{"compound": "cubic perovskite KNbO₃", "system": "under an applied pressure of 12 GPa", "method": "WC", "electron effective mass [electron masses]": 0.37}
{"compound": "Mg₂C", "space_group": "Fm-3m, No. 225", "system": "-2.25% biaxial strain parallel to (001)", "method": "optB88-vdW", "electron effective mass [electron masses]": 0.26}
{"compound": "Cd5SeTe4", "space_group": "I-4m2", "method": "DFT (r2SCAN)", "electron effective mass [electron masses]": 0.09}
{"compound": "SnGeSc₄S₈", "space_group": "R3m, No. 160", "system": "at the lattice parameters of SnGeSc₄Se₈", "method": "DFT (r2SCAN)", "electron effective mass [electron masses]": 1.21}
{"compound": "COTe", "space_group": "R3m, No. 160", "system": "+1% [11-20] uniaxial strain", "method": "HSE06+D3", "remark": "doubtful", "electron effective mass [electron masses]": 1.15}
{"compound": "H₄MnAs₃NS₆", "space_group": "R3, No. 146", "method": "hybrid DFT (HSE06)", "electron effective mass [electron masses]": 0.88}
{"compound": "In₃Se₂S", "space_group": "P3m1, No. 156", "method": "optB88-vdW", "electron effective mass [electron masses]": 0.11}
{"compound": "LaTaO4", "space_group": "P-4m2", "method": "mBJ", "electron effective mass [electron masses]": 1.04}
{"compound": "Mg₂SnSiN₄", "space_group": "I-42m, No. 121", "system": "under an applied pressure of 1.5 GPa", "method": "optB88-vdW", "electron effective mass [electron masses]": 0.25}
{"compound": "C₁₀H₁₅N₃O₈", "space_group": "P1, No. 1", "system": "under an applied pressure of 2 GPa", "method": "rVV10", "remark": "doubtful", "electron effective mass [electron masses]": 6.55}
{"compound": "NaO₂I", "space_group": "C2/c, No. 15", "method": "v2-sregTM", "electron effective mass [electron masses]": 0.53}
{"compound": "Ga₂Al₃NP₄", "space_group": "R3m, No. 160", "method": "DFT (r2SCAN)", "electron effective mass [electron masses]": 0.19}